[r2SCAN+rVV10] RbTlTe (P2₁3, no. 198): density = 5.41 g/cm³, energy above competing phases = 73 meV/atom, cohesive energy = 2.62 eV/atom
[r2SCAN+rVV10] RbAuTe (Pmma, no. 51): density = 6.41 g/cm³, energy above competing phases = -52 meV/atom, cohesive energy = 3.12 eV/atom
[DFT-r2SCAN] KICl₂ (Amm2, no. 38): density = 2.52 g/cm³, energy above competing phases = 57 meV/atom, cohesive energy = 2.38 eV/atom
[r2SCAN+rVV10] CsH2AsO4 (Fdd2): density = 3.67 g/cm³, energy above competing phases = -18 meV/atom, cohesive energy = 3.99 eV/atom [lab value: CsH2AsO4 (I-42d): density = 3.53 g/cm³ (single crystal)]
[r2SCAN+rVV10] CsSrCl3 (Pnma): density = 3.31 g/cm³, cohesive energy = 4.02 eV/atom
[DFT-r2SCAN] MnRuRhAs (P4/nmm, no. 129): density = 10.01 g/cm³, cohesive energy = 4.77 eV/atom, states at Fermi level = 0.288 per eV per atom
[r2SCAN+rVV10] PdCl3 (P21/c): density = 3.87 g/cm³, cohesive energy = 2.71 eV/atom
[DFT-r2SCAN] LaCeIr₄ (F4̄3m, no. 216): density = 15.47 g/cm³, energy above competing phases = 12 meV/atom, cohesive energy = 6.86 eV/atom, states at Fermi level = 1.11 per eV per atom
[DFT-r2SCAN] RbCdAs (P4/nmm, no. 129): density = 5.10 g/cm³, energy above competing phases = -82 meV/atom, cohesive energy = 2.10 eV/atom
[r2SCAN+U] Ba3Ni2TaO9 (Cm): density = 6.85 g/cm³
[r2SCAN+rVV10] TiMn₂N (P4/nmm, no. 129): density = 6.20 g/cm³, energy above competing phases = 49 meV/atom, cohesive energy = 5.12 eV/atom, states at Fermi level = 0.53 per eV per atom
[r2SCAN+rVV10] RbNi₂Te₂ (I4/mmm, no. 139): density = 6.21 g/cm³, energy above competing phases = 33 meV/atom, cohesive energy = 3.60 eV/atom, states at Fermi level = 0.33 per eV per atom
[DFT-PBE] CuMn2O4 (Fd-3m): density = 5.62 g/cm³, energy above competing phases = 26 meV/atom, cohesive energy = 4.82 eV/atom, states at Fermi level = 0.27 per eV per atom [lab value: density = 5270 kg/m³, or 5.27 g/cm³]
[DFT-PBE] ordoñezite (ZnSb₂O₆): density = 6.32 g/cm³, energy above competing phases = -107 meV/atom, cohesive energy = 4.16 eV/atom [lab value: density = 6.75 g/cm³ (tetragonal, C4 type)]
[DFT-r2SCAN] ZrMn₆Ga₂Ge₄ (P6/mmm, no. 191): density = 7.62 g/cm³, energy above competing phases = 59 meV/atom, cohesive energy = 3.81 eV/atom, states at Fermi level = 0.42 per eV per atom
[DFT-PBEsol] Li₂MnTeO₆ (R3̄, no. 148): density = 4.68 g/cm³
[r2SCAN+D4] HgAs₂ (P3̄m1, no. 164): density = 7.09 g/cm³, energy above competing phases = 24 meV/atom
[DFT-r2SCAN] LaBiIrO6 (Pc): density = 8.21 g/cm³, energy above competing phases = 32 meV/atom, cohesive energy = 5.11 eV/atom
[DFT-PBE] TlLu₂SCl₅ (P2/c, no. 13), spin-unpolarized: density = 4.39 g/cm³, cohesive energy = 4.25 eV/atom
[DFT-PBE] Cu2PtAl (F-43m): density = 10.75 g/cm³, energy above competing phases = 66 meV/atom, cohesive energy = 4.46 eV/atom, states at Fermi level = 0.33 per eV per atom
[r2SCAN+rVV10] rhombohedral HoOF: density = 8.76 g/cm³, energy above competing phases = -34 meV/atom [lab value: HoOF (phase not stated): density = 8.4 g/cm³]
[DFT-PBE] LiBa₂AlSi₂ (P4̄m2, no. 115): density = 3.87 g/cm³, energy above competing phases = -12 meV/atom, cohesive energy = 3.38 eV/atom, states at Fermi level = 0.15 per eV per atom
[r2SCAN+U+rVV10] K₃CrF₆ (Fm3̄m, no. 225): density = 2.89 g/cm³, energy above competing phases = 30 meV/atom
[DFT-r2SCAN] Mo₄B₂C₃ (P6₃/mmc, no. 194): density = 8.09 g/cm³, energy above competing phases = 83 meV/atom, cohesive energy = 6.64 eV/atom, states at Fermi level = 0.18 per eV per atom
[DFT-PBE] Eu₂Pt (Pa3̄, no. 205): density = 8.68 g/cm³, energy above competing phases = 59 meV/atom, cohesive energy = 3.87 eV/atom, states at Fermi level = 1.20 per eV per atom
[DFT-PBE] RbZn₂Sb₂ (I4/mmm, no. 139): density = 5.12 g/cm³, energy above competing phases = -5 meV/atom, cohesive energy = 1.93 eV/atom, states at Fermi level = 0.23 per eV per atom
[DFT-r2SCAN] CaYHfB6 (P6mm): density = 6.05 g/cm³, energy above competing phases = 84 meV/atom, cohesive energy = 6.16 eV/atom, states at Fermi level = 0.23 per eV per atom
[DFT-r2SCAN] Y₂Mg₂N₃Cl (R3̄m, no. 166): density = 4.36 g/cm³, energy above competing phases = 22 meV/atom, cohesive energy = 5.07 eV/atom
[DFT-r2SCAN] Tl₂PbTeBr₂ (I4/mmm, no. 139): density = 6.86 g/cm³, energy above competing phases = 30 meV/atom, cohesive energy = 2.77 eV/atom
[r2SCAN+U] Fr₂Fe₂U₃O₁₃ (R3̄m, no. 166): density = 6.74 g/cm³, energy above competing phases = 58 meV/atom
[r2SCAN+rVV10] CsHgP (P6₃/mmc, no. 194): density = 6.34 g/cm³, energy above competing phases = 72 meV/atom, cohesive energy = 2.08 eV/atom, states at Fermi level = 0.02 per eV per atom
[r2SCAN+D4] Si₂H₆Cl (P1, no. 1): density = 1.19 g/cm³, energy above competing phases = 103 meV/atom